We ran GGA-PBE on BaSrCa₄F₁₂ in C2/m and found that its formation energy from the elements is -3.87 eV/atom.
We ran rSCAN on rock-salt LuBi in Fm-3m (remark: doubtful: it includes the strain energy of another functional's geometry) and found that its formation energy from the elements is -0.92 eV/atom.
When a sheet of SnPt2S2TeSe3 is calculated with DFT-LDA, the formation energy from the elements is -0.37 eV/atom.
We ran PBE+D3(BJ) on a sheet of HfZrS4 in P21/m (1 layer) and found that its formation energy from the elements is -1.58 eV/atom.
We ran WC on EuGe2-type SrGe₂ (remark: doubtful: it includes the strain energy of another functional's geometry) and found that its formation energy from the elements is -0.54 eV/atom.
We ran MACE-MPA-0 (machine-learned potential) on D03 Fe₃Ga and found that its formation energy from the elements is -0.11 eV/atom.
When a 2D form of NbSSe in R3m (1-layer) is calculated with PBE+D3(BJ), the formation energy from the elements is -0.89 eV/atom.
When TiTaNbAl₉ in Cm is calculated with r2SCAN meta-GGA, the formation energy from the elements is -0.43 eV/atom.
When W₂Mo₂Se₃Te₅ in Pm is calculated with PBE+D3(BJ), the formation energy from the elements is -0.27 eV/atom.
We ran PET-OMat-S (machine-learned potential) on Sr2InAl7 in C222 and found that its formation energy from the elements is -0.23 eV/atom.
When MgZn₃Si₄O₁₂ in C2 is calculated with GGA-PBEsol, the formation energy from the elements is -2.42 eV/atom.
We ran r2SCAN meta-GGA on a 2D form of Cr₂I₅Br (remark: doubtful: it includes the strain energy of another functional's geometry) and found that its formation energy from the elements is -0.87 eV/atom.